Task: estimate the r2SCAN result for cubic ZnSe in #216 (fully relaxed (111)[11-2] shear deformation).
Answer: strain perpendicular to the slip plane at a shear strain of 42% -2.3 %, strain perpendicular to the slip plane at a shear strain of 45.5% -2.5 %, strain perpendicular to the slip plane at a shear strain of 49% -2.8 %, strain perpendicular to the slip plane at a shear strain of 52.5% -3.0 %, strain perpendicular to the slip plane at a shear strain of 56% -3.2 % and strain perpendicular to the slip plane at a shear strain of 59.5% -3.4 %

Q: What does r²SCAN+rVV10 give for the ligand transfer F* + SiCl4 → Cl* + SiFCl3, which hands Cl to a top Al atom (originally bonded to 5 F; already with 1 Cl in place of as many F) on α-AlF3(01-12) at its fivefold site (1.92 nm² cell) (remark: other bonds change too; the ligand ends on another atom)?
A: The change in zero-point energy from the separated reactants to the separated products is 0.00 eV.

Q: What does r²SCAN-D4/SMD//B3LYP-D4 give for the aqueous cleavage of the Si-O bond of Si(OH)2F-OSiH3 (a cluster model of SiO2) by water (1 further explicit water, in pure water, associative path) (remark: this method missed its lab check)?
A: The largest free energy barrier at 25 °C measured from the reactants or any preceding minimum is 69.3 kJ mol⁻¹ and the log₁₀(k_TST/s⁻¹) per bond (pure H₂O, 25 °C) is 0.7.

Q: What does PBEsol ΔSCF on r²SCAN+rVV10 geometries give for a surface Zn atom (bonded to 4 O; 1.4 Å below the adsorbate-free surface's top heavy atom) beside intact adsorbed ZnEt2 on hydroxylated (0001) surface of wurtzite ZnO with 5.6 bridging OH groups per nm² (surface concentration Γ = 0.92 nm⁻²) (remark: its lab check passed, but had no case like this; the slab has an unscreened polarization field; the slab's own field lowers the top's lines by roughly 0.2 eV against the substrate's; its calibration, in a metal, may not carry over; at best metastable, as a reacted form is lower; a bond of the surface opens)?
A: The BE(Zn 2p3/2) relative to E_vac of the surface prior to adsorption (single-line experimental calibration) is 1024.51 eV.

Q: What does TASK give for a V_Si defect in the near-interface region of SiO2-on-Si0.5Ge0.5(001) with Si0.5Ge0.5 pseudomorphically strained to Si (z = 4.9 Å into Si0.5Ge0.5, with z = 0 at interface 1, site surrounded by 2 Ge and 2 Si nearest neighbours) (remark: one site in one model; shallow levels aren't counted; a nearby site is lower; a lower state of another sort isn't counted; a broken-symmetry spin state)?
A: The lowest-energy charge state with the Fermi level at the Si0.5Ge0.5 valence band edge is 0.00 e and the favored charge state under n-type-limit conditions, E_F = E_C of Si0.5Ge0.5 is -2 e.

Task: estimate the HISS + one-dimensional multiphonon theory with HSE06 coupling result for La on Zr's site in ZrSiO4 in I41/amd (net spin 2 μB at charge +1 and 1 μB at charge 0) (remark: the carrier changes its orbital on the way; from an extrapolated curve; such values missed their lab check badly, and real capture can be far faster).
Answer: σ_p(T = 300 K) for direct multiphonon capture of a hole at a defect of charge 0 1.3e-15 cm²

Task: estimate the LAK on r²SCAN geometries result for bulk GaSb (F-43m) in which 3.12% of the gallium sites are occupied by scandium (impurity density 5.5×10²⁰ cm⁻³) (neutral dopants in a periodic supercell, lattice constants fixed at the undoped r2SCAN+rVV10 values, without SOC) (remark: not checked against measurements).
Answer: mean position above E_v of the Sc d level in the conduction band 1.53 eV, E_bottom(Sc d level in CB) − E_V 1.09 eV, Sc d-level top in the CB (relative to VBM) 2.30 eV, degree of filling of the Sc d-derived band lying in the conduction band 0.0 % and Sc weight (Sc d level in CB) 44 %

Q: What does RPBE ΔSCF on r²SCAN+rVV10 geometries give for an F atom (bonded to 2 Al of the surface) of reacted NF3 (split into N (on Al) and 3 × F (on Al)) on uncovered (111) face of aluminum (surface concentration Γ = 0.91 nm⁻²) (remark: not checked against measurements; other products may be lower)?
A: The F 1s binding energy shift relative to F bonded to N in gas-phase NF3 (work function of the adsorbate-free surface added) is -4.75 eV.